Computed values

[strained cells' levels (r2SCAN, without spin-orbit coupling)] Ga3SiAs3 in R3, no. 146, temperature: 300, bands: hse06, carriers: electrons, doping: 18: electrons' deformation potential = 7.8 eV
[strained cells' levels (r2SCAN, without spin-orbit coupling)] ordered Ge1.5Si0.5Te3 in P1, no. 1: electrons' deformation potential = 0.9 eV
[strained cells' levels (r2SCAN, without spin-orbit coupling)] InSbTe in Pnma, no. 62, temperature: 600, bands: hse06, carriers: electrons, doping: 19: electrons' deformation potential = 2.0 eV
[strained cells' levels (r2SCAN, without spin-orbit coupling)] In2Al2SnTe4 in C2, no. 5, temperature: 600, bands: hse06, carriers: electrons, doping: 19: electrons' deformation potential = 2.1 eV